Crystal	Symmetry	System	Method	Theoretical band gap [eV]
SnTe2	#205	-	hybrid DFT (HSE06)	0.00
Au4Cu(100) slab	#87	film thickness 12.8 Å	DFT (PBEsol)	0.00
Cr6Ge4Mo3V3	#1	-	hybrid DFT (HSE06)	0.00
Ga2IrSc	#11	-	DFT (r2SCAN)	0.00
Cd6Mg3S2Te8Zn	#1	-	hybrid DFT (HSE06)	1.71
GeTa	#216	-	BEEF-vdW	0.00
Ca2WO5	C2	-	DFT (PBEsol)	3.32
Ba2Nb2O7(110) slab	#12	film thickness 6.2 Å	hybrid DFT (HSE06)	5.36
M'-LuO4Ta	-	-	DSH	6.63
Hf2CoNi6	C2/m	(001) surface, 17.8 Å film	BLYP	0.00
W4Mo4CoNi	P1	-	BEEF-vdW	0.00
GaInS2Se	#36	freestanding sheet, 1L	r2SCAN+D3(BJ)	2.50
Al2PSb(11-20) slab	#160	film thickness 10.3 Å	hybrid DFT (HSE06)	1.04
BaNiZnGe2	F222	-	DFT-LDA	0.00
Mg5Zn4	I4/mmm	(100) surface, 17.5 Å film	HSEsol	0.00
β-AlH4Li(001) slab	-	film thickness 5.2 Å	hybrid DFT (HSE06)	5.49